DFT results

| Formula | Space group | System | Theory | Remark | Total reaction energy per atom removed [eV] |
|---|---|---|---|---|---|
| Ni(111) with a single adatom | - | reaction Ni* + 4 CO(g) → Ni(CO)4(g) at the added Ni atom (originally bonded to 3 Ni), 1.30 nm² surface cell | RPBE//r2SCAN+rVV10 | not checked against measurements | -3.65 |
| YF₃(010) with a single extra YF₃ formula unit | - | reaction Y* + 3 F* + 3 Al(CH3)3(g) → Y(CH3)3(g) + 3 AlF(CH3)2(g) at the added Y atom (originally bonded to 6 F), 1.66 nm² surface cell | rev-vdW-DF2//r2SCAN+rVV10 | r2SCAN+rVV10 missed its lab check on which materials etch | 4.81 |
| anatase TiO₂(101) fluorinated to 10.3 F per nm² | - | reaction Ti* + 4 F* + 2 H(Me2amd)(g) → Ti vacancy + TiF2(Me2amd)2(g) + 2 HF(g) (Me2amd = N,N'-dimethylacetamidinate) at a top Ti atom (originally bonded to 4 O and 2 F), 1.16 nm² surface cell | ωB97M-V//r2SCAN+rVV10 | r2SCAN+rVV10 missed its lab check on which materials etch | 4.51 |
| bulk ZnF2 | P42/mnm | etch reaction ZnF2(s) + 2 iPrOH(g) → Zn(OiPr)2(g) + 2 HF(g) | RPBE//r2SCAN+rVV10 | only r2SCAN+rVV10 has a lab check's verdict | 2.11 |
| MnCl₂ surface with (101̄4) orientation | - | reaction Mn* + 2 Cl* + 2 H2(g) → Mn vacancy + MnH2(g) + 2 HCl(g) at a top Mn atom (originally bonded to 5 Cl), 1.58 nm² surface cell | ωB97M-V//r2SCAN+rVV10 | r2SCAN+rVV10 missed its lab check on which materials etch | 6.53 |
| BaF₂ surface with (111) orientation | - | reaction Ba* + 2 F* + 2 H(Me2amd)(g) → Ba vacancy + Ba(Me2amd)2(g) + 2 HF(g) (Me2amd = N,N'-dimethylacetamidinate) at a top Ba atom (originally bonded to 7 F), 1.48 nm² surface cell | r2SCAN+rVV10 | this method missed its lab check on which materials etch | 7.39 |
| HfF₄ surface with (1̄11) orientation | - | reaction Hf* + 4 F* + 2 H2(g) → Hf vacancy + HfH2F2(g) + 2 HF(g) at a top Hf atom (originally bonded to 6 F), 1.78 nm² surface cell | r2SCAN+rVV10 | this method missed its lab check on which materials etch | 7.47 |
| fluorinated monoclinic ZrO2(-111), with 18.0 F per nm² | - | reaction Zr* + 4 F* + 2 CH3OH(g) → Zr vacancy + ZrF2(OCH3)2(g) + 2 HF(g) at a top Zr atom (originally bonded to 6 F; already out on the surface, 6.4 Å from its lattice site), in a rebuilt form of the surface, 1.33 nm² cell | r2SCAN+rVV10 | this method missed its lab check on which materials etch; the surface has many rebuilt forms, and lower ones may exist; the surface is metastable, as it has a lower form | 3.36 |